First-principles data

Q: What does r2SCAN give for the (001) surface plane of TiTa2O6 (P42/mnm) (outermost layer a half-occupied layer of TiO2, subsurface TaO2)?
A: The surface energy is 1.16 J/m².

Task: estimate the r2SCAN result for the (103) surface plane of ScRh2Si2 (I4/mmm) (outermost layer Rh, subsurface Si).
Answer: surface energy 1.78 J/m²

Q: What does r2SCAN give for the (001) surface plane of KNOF2 (Pnma) (outermost layer O, subsurface N, 2 F, K and O)?
A: The surface energy is 0.23 J/m².

Task: estimate the r2SCAN result for the (100) surface plane of CaPd2F11 (I4/mcm) (outermost layer F, subsurface 2 F and Pd) (remark: The work function lies outside the usual range, so it may be wrong).
Answer: surface energy 0.23 J/m²

Task: estimate the r2SCAN result for the (111) surface plane of L12 ScIn3 (outermost layer ScIn3, subsurface ScIn3).
Answer: surface energy 0.58 J/m²

Q: What does r2SCAN give for the (100) surface of La2RhAu (Amm2) (ending in half a plane of LaRh over LaAu)?
A: The surface energy is 0.96 J/m².

Q: What does r2SCAN give for the (1-10) surface of Na2ZrGe2O7 (P-1) (ending in O over O and Na)?
A: The surface energy is 0.76 J/m².

Q: What does r²SCAN+rVV10 give for the (001) surface plane of V3O6(AsO4) (P-4m2) (outermost layer 5 O, subsurface V)?
A: The surface energy is 0.20 J/m².